Computed values

Crystal	Symmetry	System	Method	Remark	Result	observed
BiSnI$_{2}$	R$\bar{3}$m	-	r²SCAN+rVV10	-	net magnetic moment μ 0.00 μB per atom	-
Li$_{2}$Cu$_{5}$S$_{5}$	P3m1	-	r2SCAN	-	net magnetic moment μ 0.00 μB per atom	-
KNb(AsO$_{4}$)$_{2}$	C2/c	-	r²SCAN+rVV10	-	B$_{0}$ 31 GPa	-
Ni3SnP6	C2/c	-	r2SCAN	-	E$_{form}$ -0.27 eV/atom	-
MnCoNiSb	F$\bar{4}$3m	-	r2SCAN	-	average volume per atom 13.9 Å³/atom	-
Ti$_{3}$Ni$_{3}$BeP$_{2}$	P$\bar{6}$2m	-	r2SCAN	-	B$_{0}$ 194 GPa	-
IrTe$_{6}$Cl$_{3}$	R$\bar{3}$c	-	r²SCAN+rVV10	-	mass density 6.29 g/cm³; energy relative to the most stable decomposition products 33 meV atom⁻¹; E$_{coh}$ per atom 3.08 eV/atom	-
BaEuSn2O6	Cmmm	-	r2SCAN	the magnetic order is undecided	net magnetic moment μ 0.68 μB per atom	-
TiCu$_{4}$Be	P$\bar{6}$m2	-	r2SCAN	-	average volume per atom 11.9 Å³/atom	-
Rb2P2S6	Immm	-	HSE06	-	calculated smallest direct band-gap energy E$_{g}$,dir 2.76 eV	-
TlBe$_{2}$(BO$_{3}$)F$_{2}$	R32	-	r2SCAN	-	mass density 4.74 g/cm³; energy relative to the most stable decomposition products -26 meV atom⁻¹; E$_{coh}$ per atom 5.69 eV/atom	-
FeBeB	Cmcm	-	r2SCAN	-	mass density 5.24 g/cm³; E$_{coh}$ per atom 5.10 eV/atom; D(E$_{F}$) 0.259 per eV per atom	-
Mn$_{4}$FeCo$_{7}$Si$_{4}$	P$\bar{4}$3m	-	r2SCAN	-	E$_{form}$ -0.44 eV/atom	-
Cs$_{2}$P$_{3}$	Fmmm	gap: HSE06, wavelength: 589, thickness: 500	r²SCAN with independent particles and HSE06's gap	-	variation of the optical absorption onset with polarisation 0.26 eV; α at λ = 589 nm 20.40 per μm; photovoltaic efficiency limit for an absorber thickness of 500 nm 19.7 %; high-frequency dielectric constant ε$_{∞}$ in the independent-particle approximation 5.91	-
CsMnCl4	R-3	-	r2SCAN	-	maximum magnetic moment on an individual atom 3.61 μ_B; magnetisation μ$_{0M}$ 0.26 T; ferromagnetic stabilization energy relative to the lowest competing magnetic order 44 meV per magnetic atom	-
RhAsTe	Pmn2$_{1}$	-	r²SCAN+rVV10	-	mass density 8.30 g/cm³; energy relative to the most stable decomposition products 33 meV atom⁻¹; E$_{coh}$ per atom 4.34 eV/atom; D(E$_{F}$) 0.09 per eV per atom	RhAsTe (pyrite type, Pa-3): density = 8.66 g/cm³ (298 K, X-ray density)